Crystal & Symmetry & Method & Width of the energy window where the principal components of Re ε differ in sign [eV] & Metric chroma (C*) & Perceptual lightness L* & CIE a* & CIE b* & Plasma energy (minimum over polarisation directions) [eV] \\
\hline
Heusler Ru2FeSi & - & r2SCAN & 0.00 & 4 & 78 & 2 & -4 & 4.65 \\
TmCu2Ge2 & I4/mmm & r²SCAN+rVV10 & 0.00 & 4 & 75 & 4 & 1 & 4.33 \\
Bi2InTe4 & R-3m & r²SCAN+rVV10 & 0.00 & 11 & 80 & -1 & -11 & 2.51 \\
AgZn5 & P-62m & r²SCAN+rVV10 & 0.00 & 5 & 87 & 0.00 & -5 & 6.10 \\
HgSnS & Cmme & r²SCAN+rVV10 & 0.02 & 4 & 75 & -1 & -4 & 3.12 \\
Mn3Pd7 & C2/m & r²SCAN+rVV10 & 0.00 & 4 & 80 & -2 & -3 & 2.65 \\
HfTiN2 & R-3m & r2SCAN & 0.00 & 26 & 89 & -2 & 26 & 6.43 \\
Sc3AlSi2 & Immm & r2SCAN & 0.00 & 5 & 72 & 5 & 0.0 & 2.15 \\
MgNi12Al3 & P4/mmm & r2SCAN & 0.00 & 3 & 85 & -1 & 3 & 3.48 \\
Sc4Zn3Ga & Im-3m & r2SCAN & 0.00 & 4 & 77 & 2 & 3 & 4.20 \\
CaPtGe & Pnma & r2SCAN & 0.00 & 19 & 76 & 1 & 19 & 3.28 \\
La3SnO2 & I4/mmm & r2SCAN & 0.00 & 8 & 70.7 & 0.00 & -8 & 2.02 \\
WPd12 & Im-3 & r2SCAN & 0.00 & 1 & 81.5 & 0.00 & -1 & 2.33 \\
V2C & P-31m & r2SCAN & 0.00 & 3 & 80 & 1 & 3 & 2.66 \\
SrMg2Zn4 & Immm & r2SCAN & 0.00 & 3 & 88.4 & 2 & -2 & 3.39 \\
Mn2Fe3Ge & I4_1/amd & r2SCAN & 0.00 & 7 & 78.7 & -1 & 7 & 4.26 \\
L12 TiIr3 & Pm-3m & r2SCAN & 0.00 & 5 & 82 & -1 & -5 & 6.04 \\
ScPtGe & Pnma & r2SCAN & 0.00 & 2 & 71 & 2 & -1 & 3.42 \\
Bi2CoO6 & P321 & r2SCAN & 0.00 & 8 & 59 & 4 & 7 & 1.29 \\
Sr5In2Bi6 & Pbam & r2SCAN & 0.01 & 4 & 71 & 0.00 & -4 & 0.63 \\
Dy3Al4 & P-4m2 & r2SCAN & 0.00 & 2 & 76.9 & 1 & 2 & 2.84 \\
La3Ga3Al & Imm2 & r²SCAN+rVV10 & 0.00 & 1 & 77 & -1 & 0.0 & 1.45 \\
Ta4GeC2 & Cmcm & r2SCAN & 0.00 & 5 & 79 & -1 & 5 & 2.93 \\
Sc4Os7Ge6 & Im-3m & r2SCAN & 0.00 & 4 & 74 & 4 & -2 & 2.42 \\